Computed values

Compound	Case	Method	Remark	Lattice thermal conductivity at 300 K (with only the defect's mass change) [W/(m K)]
zinc-blende silicon carbide	Sr-on-Si substitution, q = +2, S = 2/2, without phonon–carrier scattering, n_def = 1×10²⁰ cm⁻³	HSE06 (partly with r²SCAN force constants) + T-matrix and Boltzmann transport	the same calculation in r2SCAN missed its lab check on dopants that give free carriers; leaves out scattering by the defect's spin or reorientation; may not be converged in the phonon mesh; from a small supercell, whose images affect the defect strongly	248